Simulation summary

V2CrS6 (C2/m), 2D slab, 1 layer
functional: rVV10
work function Φ: 5.72 eV

Zr3Nb4N7 (Cm), point defect Va(N)× (site 7 of 7), 42-atom cell
functional: r²SCAN+D3(BJ)-ATM
DOS near E_F (about ±0.4 eV): 0.305 states/eV per atom

Ti4CoCu3 (I4mm), point defect Ti(Cu)× (next to 4 Co, 4 Cu and 6 Ti), 32-atom cell
functional: HSE
DOS near E_F (about ±0.4 eV): 0.584 states/eV per atom

Sr2CaCu2 (P4/mbm), Y substituting for Ca, 1 in 6
functional: r²SCAN
substitution energy E_sub: 0.26 eV

Na2AgCl3 (I4/mmm), point defect O(i)×, 30-atom cell, from the pure elements
functional: HSE
remark: doubtful: it includes the strain energy of another functional's geometry
defect formation energy: 1.37 eV

SrAu3 (R-3m)
functional: AM05
volume per atom: 23.6 A^3/atom

L12 AuCu3 (Pm-3m), point defect Li(Cu), 1 in 24
functional: HSE
DOS near E_F (about ±0.4 eV): 0.231 states/eV per atom

Cd3S2Te (P3m1), point defect Cd(Te)×, 24-atom cell, from the pure elements
functional: mBEEF
remark: doubtful: it includes the strain energy of another functional's geometry
defect formation energy: 2.84 eV